Relaxed structures from a DFT study of these cases:
- H2 adsorbed on Si(100)-(2×1), with one H on each dimer atom, carrying the product of Mo(MeCp)(CO)2(NO) → Mo(MeCp)(CO)(NO)* + CO
- the reaction MoH(MeCp)(CO)(NO)* + H2 → MoH2(CO)(NO)* + MeCpH on Si(100)-(2×1), with one H on each dimer atom, carrying the product of Mo(MeCp)(CO)2(NO) → Mo(MeCp)(CO)(NO)* + CO

They can include metastable forms and reference structures, such as a clean host or a free molecule. Learned potentials proposed many of the starting structures, and made any amorphous part.

A slab (C7H31MoNO2Si56), relaxed in r2SCAN+rVV10 with the first 32 atoms held:
98
Lattice="10.8715 0 0 0 10.8715 0 0 0 30" pbc="T T F"
H 0.806 0.806 6.006
H 6.239 0.804 6
H 1.912 1.912 6.006
H 7.35 1.914 6
H 3.524 3.524 6.006
H 8.957 3.522 6
H 4.63 4.63 6.006
H 10.068 4.632 6
H 0.804 6.239 6
H 6.242 6.242 6.006
H 7.348 7.348 6.006
H 1.914 7.35 6
H 3.522 8.957 6
H 8.959 8.959 6.006
H 4.632 10.068 6
H 10.066 10.066 6.006
Si 0 0 6.928
Si 5.436 0 6.928
Si 2.718 2.718 6.928
Si 8.154 2.718 6.928
Si 0 5.436 6.928
Si 5.436 5.436 6.928
Si 2.718 8.154 6.928
Si 8.154 8.154 6.928
Si 4.077 1.359 8.287
Si 9.513 1.359 8.287
Si 1.359 4.077 8.287
Si 6.795 4.077 8.287
Si 4.077 6.795 8.287
Si 9.513 6.795 8.287
Si 1.359 9.513 8.287
Si 6.795 9.513 8.287
Si 8.13 0.024 9.643
Si 5.458 2.697 9.64
Si 10.85 2.741 9.648
Si 8.178 5.413 9.644
Si 2.693 5.459 9.643
Si 0.027 8.128 9.64
Si 5.412 8.18 9.645
Si 2.74 10.849 9.645
Si 1.363 1.362 10.925
Si 4.073 4.074 10.914
Si 6.795 6.796 10.916
Si 9.518 9.511 10.909
Si 6.794 1.364 11.08
Si 9.514 4.079 11.089
Si 1.356 6.792 11.086
Si 4.074 9.514 11.088
Si 2.724 2.719 12.245
Si 5.43 5.435 12.223
Si 8.167 8.149 12.225
Si 10.87 10.869 12.23
Si 5.431 0.014 12.481
Si 8.149 2.722 12.485
Si 0.005 5.431 12.497
Si 2.717 8.146 12.486
Si 9.588 1.285 13.719
Si 4.008 1.448 13.748
Si 1.454 4.006 13.738
Si 6.703 4.158 13.717
Si 4.139 6.693 13.722
Si 9.437 6.867 13.737
Si 6.88 9.448 13.691
Si 1.282 9.585 13.722
Si 2.208 0.501 14.942
Si 0.507 2.206 14.939
Si 7.625 5.95 14.931
Si 5.944 7.661 14.887
Si 10.358 8.667 14.943
Si 8.656 10.368 14.934
Si 4.918 3.26 14.959
Si 3.165 4.978 15.05
H 2.222 6.366 15.825
H 2.568 0.097 16.335
H 0.119 2.554 16.337
H 5.369 2.869 16.328
H 7.93 5.594 16.344
H 5.624 8.086 16.281
H 10.725 8.3 16.345
H 8.267 10.741 16.328
H 3.478 8.496 17.034
N 0.5 5.282 17.317
O 10.216 5.08 17.385
Mo 2.248 5.707 17.418
C 2.687 3.783 17.526
O 2.925 2.666 17.676
C 3.269 7.807 17.838
H 5.144 6.596 17.974
C 4.146 6.802 18.328
H 1.205 8.384 18.448
C 2.067 7.749 18.588
C 3.467 6.12 19.379
C 2.181 6.705 19.554
H 3.866 5.304 19.962
H 0.154 6.461 20.211
C 1.169 6.346 20.591
H 1.294 5.316 20.924
H 1.274 6.997 21.463

A slab (C7H33MoNO2Si56), relaxed in r2SCAN+rVV10 with the first 32 atoms held:
100
Lattice="10.8715 0 0 0 10.8715 0 0 0 30" pbc="T T F"
H 0.806 0.806 6.006
H 6.239 0.804 6
H 1.912 1.912 6.006
H 7.35 1.914 6
H 3.524 3.524 6.006
H 8.957 3.522 6
H 4.63 4.63 6.006
H 10.068 4.632 6
H 0.804 6.239 6
H 6.242 6.242 6.006
H 7.348 7.348 6.006
H 1.914 7.35 6
H 3.522 8.957 6
H 8.959 8.959 6.006
H 4.632 10.068 6
H 10.066 10.066 6.006
Si 0 0 6.928
Si 5.436 0 6.928
Si 2.718 2.718 6.928
Si 8.154 2.718 6.928
Si 0 5.436 6.928
Si 5.436 5.436 6.928
Si 2.718 8.154 6.928
Si 8.154 8.154 6.928
Si 4.077 1.359 8.287
Si 9.513 1.359 8.287
Si 1.359 4.077 8.287
Si 6.795 4.077 8.287
Si 4.077 6.795 8.287
Si 9.513 6.795 8.287
Si 1.359 9.513 8.287
Si 6.795 9.513 8.287
Si 8.13 0.023 9.643
Si 5.458 2.696 9.64
Si 10.85 2.741 9.647
Si 8.178 5.412 9.645
Si 2.693 5.459 9.643
Si 0.027 8.127 9.641
Si 5.412 8.179 9.645
Si 2.74 10.849 9.646
Si 1.362 1.361 10.924
Si 4.074 4.074 10.914
Si 6.795 6.796 10.916
Si 9.519 9.511 10.909
Si 6.794 1.364 11.08
Si 9.514 4.078 11.089
Si 1.357 6.791 11.086
Si 4.074 9.513 11.088
Si 2.723 2.72 12.244
Si 5.43 5.435 12.224
Si 8.168 8.149 12.224
Si -0.001 10.869 12.23
Si 5.432 0.013 12.48
Si 8.15 2.721 12.486
Si 0.005 5.431 12.497
Si 2.718 8.145 12.487
Si 9.589 1.285 13.72
Si 4.007 1.446 13.744
Si 1.455 4.006 13.739
Si 6.705 4.157 13.719
Si 4.14 6.692 13.723
Si 9.437 6.866 13.735
Si 6.881 9.448 13.69
Si 1.283 9.585 13.722
Si 2.209 0.501 14.941
Si 0.508 2.207 14.94
Si 7.626 5.951 14.932
Si 5.945 7.662 14.888
Si 10.359 8.666 14.941
Si 8.657 10.367 14.933
Si 4.917 3.257 14.955
Si 3.166 4.978 15.052
H 2.215 6.367 15.824
H 2.571 0.099 16.335
H 0.122 2.553 16.338
H 5.367 2.853 16.32
H 7.935 5.597 16.346
H 5.625 8.089 16.281
H 10.724 8.299 16.343
H 8.27 10.733 16.329
H 3.46 8.506 17.017
N 0.502 5.274 17.318
O 10.221 5.059 17.387
Mo 2.247 5.712 17.417
C 2.697 3.791 17.533
O 2.939 2.675 17.687
C 3.257 7.82 17.825
H 5.137 6.618 17.962
C 4.139 6.822 18.317
H 1.192 8.393 18.439
H 5.868 3.99 18.499
C 2.057 7.761 18.579
H 6.273 4.294 19.043
C 3.466 6.141 19.372
C 2.179 6.721 19.548
H 3.869 5.327 19.955
H 0.155 6.497 20.218
C 1.171 6.362 20.589
H 1.283 5.326 20.907
H 1.292 6.999 21.469

A slab (C7H33MoNO2Si56), relaxed in r2SCAN+rVV10 with the first 32 atoms held:
100
Lattice="10.8715 0 0 0 10.8715 0 0 0 30" pbc="T T F"
H 0.806 0.806 6.006
H 6.239 0.804 6
H 1.912 1.912 6.006
H 7.35 1.914 6
H 3.524 3.524 6.006
H 8.957 3.522 6
H 4.63 4.63 6.006
H 10.068 4.632 6
H 0.804 6.239 6
H 6.242 6.242 6.006
H 7.348 7.348 6.006
H 1.914 7.35 6
H 3.522 8.957 6
H 8.959 8.959 6.006
H 4.632 10.068 6
H 10.066 10.066 6.006
Si 0 0 6.928
Si 5.436 0 6.928
Si 2.718 2.718 6.928
Si 8.154 2.718 6.928
Si 0 5.436 6.928
Si 5.436 5.436 6.928
Si 2.718 8.154 6.928
Si 8.154 8.154 6.928
Si 4.077 1.359 8.287
Si 9.513 1.359 8.287
Si 1.359 4.077 8.287
Si 6.795 4.077 8.287
Si 4.077 6.795 8.287
Si 9.513 6.795 8.287
Si 1.359 9.513 8.287
Si 6.795 9.513 8.287
Si 8.13 0.023 9.643
Si 5.458 2.696 9.64
Si 10.85 2.741 9.647
Si 8.178 5.412 9.644
Si 2.692 5.459 9.643
Si 0.027 8.128 9.64
Si 5.412 8.18 9.645
Si 2.74 10.85 9.645
Si 1.363 1.361 10.925
Si 4.073 4.073 10.914
Si 6.795 6.796 10.916
Si 9.518 9.511 10.909
Si 6.793 1.364 11.08
Si 9.514 4.078 11.089
Si 1.355 6.791 11.086
Si 4.074 9.514 11.088
Si 2.724 2.719 12.245
Si 5.429 5.435 12.222
Si 8.167 8.148 12.225
Si 10.87 10.869 12.229
Si 5.431 0.014 12.481
Si 8.149 2.721 12.484
Si 0.004 5.431 12.497
Si 2.716 8.146 12.486
Si 9.588 1.284 13.718
Si 4.007 1.447 13.747
Si 1.452 4.004 13.738
Si 6.704 4.158 13.716
Si 4.138 6.692 13.72
Si 9.437 6.866 13.738
Si 6.879 9.447 13.691
Si 1.281 9.585 13.721
Si 2.208 0.5 14.941
Si 0.505 2.205 14.939
Si 7.623 5.951 14.931
Si 5.94 7.661 14.887
Si 10.358 8.667 14.943
Si 8.654 10.367 14.933
Si 4.92 3.259 14.957
Si 3.166 4.975 15.046
H 2.233 6.364 15.828
H 2.567 0.095 16.334
H 0.118 2.553 16.337
H 5.371 2.869 16.327
H 7.925 5.595 16.345
H 5.617 8.084 16.281
H 10.728 8.302 16.345
H 8.263 10.739 16.327
H 3.462 8.494 17.059
N 0.493 5.278 17.301
O 10.209 5.076 17.362
Mo 2.241 5.696 17.416
C 2.682 3.772 17.513
O 2.925 2.656 17.659
C 3.257 7.794 17.854
H 5.136 6.589 17.974
C 4.138 6.788 18.333
H 1.192 8.359 18.476
C 2.057 7.725 18.607
H 10.726 3.181 19.272
C 3.464 6.093 19.378
H 0.397 2.727 19.5
C 2.176 6.671 19.562
H 3.867 5.273 19.953
H 0.152 6.416 20.222
C 1.168 6.297 20.597
H 1.296 5.264 20.916
H 1.275 6.937 21.478

A slab (C7H31MoNO2Si56), relaxed in r2SCAN+rVV10 with the first 32 atoms held:
98
Lattice="10.8715 0 0 0 10.8715 0 0 0 30" pbc="T T F"
H 0.806 0.806 6.006
H 6.239 0.804 6
H 1.912 1.912 6.006
H 7.35 1.914 6
H 3.524 3.524 6.006
H 8.957 3.522 6
H 4.63 4.63 6.006
H 10.068 4.632 6
H 0.804 6.239 6
H 6.242 6.242 6.006
H 7.348 7.348 6.006
H 1.914 7.35 6
H 3.522 8.957 6
H 8.959 8.959 6.006
H 4.632 10.068 6
H 10.066 10.066 6.006
Si 0 0 6.928
Si 5.436 0 6.928
Si 2.718 2.718 6.928
Si 8.154 2.718 6.928
Si 0 5.436 6.928
Si 5.436 5.436 6.928
Si 2.718 8.154 6.928
Si 8.154 8.154 6.928
Si 4.077 1.359 8.287
Si 9.513 1.359 8.287
Si 1.359 4.077 8.287
Si 6.795 4.077 8.287
Si 4.077 6.795 8.287
Si 9.513 6.795 8.287
Si 1.359 9.513 8.287
Si 6.795 9.513 8.287
Si 8.132 0.024 9.644
Si 5.459 2.696 9.644
Si 10.849 2.741 9.644
Si 8.179 5.412 9.643
Si 2.694 5.46 9.644
Si 0.024 8.13 9.645
Si 5.411 8.177 9.642
Si 2.741 10.848 9.643
Si 1.36 1.359 10.917
Si 4.075 4.077 10.918
Si 6.794 6.795 10.913
Si 9.513 9.513 10.92
Si 6.798 1.362 11.084
Si 9.518 4.08 11.085
Si 1.355 6.791 11.087
Si 4.074 9.511 11.082
Si 0.001 0.002 12.236
Si 2.712 2.721 12.234
Si 5.438 5.436 12.229
Si 8.152 8.15 12.23
Si 5.435 0 12.477
Si 8.16 2.723 12.483
Si 0.001 5.434 12.497
Si 2.715 8.151 12.485
Si 9.596 1.291 13.728
Si 4.003 1.435 13.714
Si 1.438 3.999 13.74
Si 6.723 4.156 13.721
Si 4.152 6.715 13.722
Si 9.429 6.869 13.728
Si 6.868 9.439 13.715
Si 1.283 9.588 13.729
Si 2.22 0.507 14.94
Si 4.939 3.218 14.934
Si 3.24 4.916 14.94
Si 7.64 5.947 14.948
Si 5.94 7.651 14.934
Si 10.345 8.667 14.928
Si 8.654 10.375 14.932
Si 0.514 2.208 14.96
H 2.623 0.127 16.328
H 5.317 2.839 16.329
H 2.896 5.282 16.343
O 0.086 5.589 16.297
H 7.992 5.572 16.349
H 5.561 8.038 16.328
H 10.693 8.303 16.331
H 8.28 10.743 16.332
H 0.141 2.565 16.361
H 2.508 8.192 16.829
N 0.509 5.901 17.359
H 0.415 9.876 17.696
C 2.572 8.041 17.898
H 4.202 6.51 18.084
C 3.455 7.128 18.556
C 0.903 9.918 18.669
H 1.468 10.854 18.713
Mo 1.351 6.397 18.865
C 1.813 8.754 18.883
O 2.553 3.55 19.137
C 2.017 4.576 19.097
H 0.129 9.962 19.437
C 3.24 7.278 19.966
C 2.23 8.245 20.145
H 3.748 6.732 20.746
H 1.815 8.551 21.096

A slab (CH25MoNO2Si56), relaxed in r2SCAN+rVV10 with the first 32 atoms held:
86
Lattice="10.8715 0 0 0 10.8715 0 0 0 30" pbc="T T F"
H 0.806 0.806 6.006
H 6.239 0.804 6
H 1.912 1.912 6.006
H 7.35 1.914 6
H 3.524 3.524 6.006
H 8.957 3.522 6
H 4.63 4.63 6.006
H 10.068 4.632 6
H 0.804 6.239 6
H 6.242 6.242 6.006
H 7.348 7.348 6.006
H 1.914 7.35 6
H 3.522 8.957 6
H 8.959 8.959 6.006
H 4.632 10.068 6
H 10.066 10.066 6.006
Si 0 0 6.928
Si 5.436 0 6.928
Si 2.718 2.718 6.928
Si 8.154 2.718 6.928
Si 0 5.436 6.928
Si 5.436 5.436 6.928
Si 2.718 8.154 6.928
Si 8.154 8.154 6.928
Si 4.077 1.359 8.287
Si 9.513 1.359 8.287
Si 1.359 4.077 8.287
Si 6.795 4.077 8.287
Si 4.077 6.795 8.287
Si 9.513 6.795 8.287
Si 1.359 9.513 8.287
Si 6.795 9.513 8.287
Si 8.131 0.029 9.646
Si 5.464 2.695 9.646
Si 10.844 2.739 9.648
Si 8.177 5.407 9.647
Si 2.694 5.455 9.64
Si 0.018 8.13 9.64
Si 5.417 8.179 9.641
Si 2.743 10.854 9.642
Si 1.358 1.359 10.921
Si 4.077 4.076 10.915
Si 6.796 6.794 10.915
Si 9.513 9.516 10.916
Si 6.813 1.378 11.096
Si 9.49 4.052 11.097
Si 1.338 6.775 11.071
Si 4.102 9.538 11.077
Si 10.867 0.002 12.238
Si 2.72 2.718 12.233
Si 5.442 5.43 12.229
Si 8.15 8.16 12.229
Si 2.719 8.157 12.409
Si 5.467 0.034 12.499
Si 10.843 5.407 12.48
Si 8.148 2.711 12.558
Si 4.019 1.469 13.738
Si 1.405 3.974 13.717
Si 4.14 6.758 13.651
Si 9.4 6.838 13.708
Si 6.903 9.458 13.736
Si 1.324 9.572 13.667
Si 9.616 1.251 13.792
Si 6.688 4.181 13.787
Si 2.262 0.456 14.912
Si 3.127 5.047 14.876
Si 5.885 7.701 14.903
Si 10.474 8.552 14.881
Si 0.574 2.148 14.982
Si 4.846 3.308 14.994
Si 7.574 6.015 14.978
Si 8.741 10.279 14.998
O 9.737 4.314 15.95
H 2.643 0.043 16.296
N 10.524 5.121 16.332
H 2.655 5.485 16.31
H 0.003 8.055 16.32
H 5.464 8.079 16.287
H 0.337 2.398 16.427
H 5.187 2.946 16.401
H 7.825 5.776 16.421
H 8.377 10.618 16.404
Mo 0.854 6.294 16.817
H 10.732 7.07 17.948
C 1.324 5.1 18.285
O 1.512 4.407 19.185

A slab (CH25MoNO2Si56), relaxed in r2SCAN+rVV10 with the first 32 atoms held:
86
Lattice="10.8715 0 0 0 10.8715 0 0 0 30" pbc="T T F"
H 0.806 0.806 6.006
H 6.239 0.804 6
H 1.912 1.912 6.006
H 7.35 1.914 6
H 3.524 3.524 6.006
H 8.957 3.522 6
H 4.63 4.63 6.006
H 10.068 4.632 6
H 0.804 6.239 6
H 6.242 6.242 6.006
H 7.348 7.348 6.006
H 1.914 7.35 6
H 3.522 8.957 6
H 8.959 8.959 6.006
H 4.632 10.068 6
H 10.066 10.066 6.006
Si 0 0 6.928
Si 5.436 0 6.928
Si 2.718 2.718 6.928
Si 8.154 2.718 6.928
Si 0 5.436 6.928
Si 5.436 5.436 6.928
Si 2.718 8.154 6.928
Si 8.154 8.154 6.928
Si 4.077 1.359 8.287
Si 9.513 1.359 8.287
Si 1.359 4.077 8.287
Si 6.795 4.077 8.287
Si 4.077 6.795 8.287
Si 9.513 6.795 8.287
Si 1.359 9.513 8.287
Si 6.795 9.513 8.287
Si 8.134 0.016 9.645
Si 5.463 2.686 9.642
Si 10.855 2.746 9.643
Si 2.694 5.458 9.644
Si 0.008 8.133 9.647
Si 5.416 8.17 9.639
Si 2.733 10.869 9.634
Si 8.183 5.415 9.654
Si 1.354 1.366 10.929
Si 4.065 4.054 10.912
Si 6.788 6.789 10.935
Si 9.498 9.507 10.942
Si 4.073 9.524 11.04
Si 6.802 1.349 11.083
Si 9.55 4.097 11.091
Si 1.345 6.792 11.074
Si 5.448 5.375 12.229
Si 0.01 10.861 12.24
Si 2.718 2.718 12.261
Si 8.141 8.139 12.276
Si 8.198 2.709 12.447
Si 2.688 8.198 12.417
Si 0.036 5.446 12.539
Si 5.428 10.843 12.466
Si 4.126 6.757 13.6
Si 9.607 1.294 13.709
Si 3.999 1.382 13.705
Si 6.78 4.119 13.694
Si 1.479 4.004 13.807
Si 9.456 6.887 13.775
Si 6.844 9.444 13.767
Si 1.29 9.587 13.75
Si 5.048 3.101 14.889
Si 7.663 5.909 14.944
Si 5.927 7.565 14.874
Si 8.643 10.41 14.938
Si 2.218 0.495 14.97
Si 0.517 2.197 14.963
Si 3.419 4.819 14.953
Si 10.341 8.72 14.97
H 3.299 8.65 15.784
Mo 3.37 6.924 16.161
H 5.414 2.752 16.293
O 0.536 6.056 16.348
N 1.638 6.472 16.28
H 5.35 7.68 16.313
H 8.278 10.805 16.33
H 2.594 0.159 16.369
H 0.115 2.552 16.355
H 7.972 5.541 16.356
H 10.671 8.467 16.395
H 3.922 5.291 16.702
C 3.381 7.296 18.127
O 3.377 7.451 19.262
